DFT results

Formula & Symmetry & Case & Method & Remark & Result \\
\hline
germanium & Fd-3m & ordered alloy with As on 1 of 16 Ge sites, neutral Ge15As cell of symmetry F-43m, in shear on (111) along [11-2], other stresses relaxed & r2SCAN & on a k-mesh that may miss the band edges & computed band gap (from the highest filled to the lowest empty level, so zero if the guest adds carriers, at 0% shear strain) 0.00 eV; computed band gap (from the highest filled to the lowest empty level, so zero if the guest adds carriers, at 1.4% shear strain) 0.00 eV; computed band gap (from the highest filled to the lowest empty level, so zero if the guest adds carriers, at 3.5% shear strain) 0.00 eV; computed band gap (from the highest filled to the lowest empty level, so zero if the guest adds carriers, at 7% shear strain) 0.00 eV; computed band gap (from the highest filled to the lowest empty level, so zero if the guest adds carriers, at 10.5% shear strain) 0.00 eV; computed band gap (from the highest filled to the lowest empty level, so zero if the guest adds carriers, at 14% shear strain) 0.00 eV \\
InP & F-43m & ordered alloy with Bi on 1 of 8 P sites, neutral In8P7Bi cell of symmetry F-43m, in shear on (111) along [11-2], other stresses relaxed & HSE06 on r²SCAN geometries & on a coarse k-mesh that may miss the band edges & band gap (from the highest filled to the lowest empty level, so zero if the guest adds carriers, at r2SCAN's highest stress) 0.14 eV \\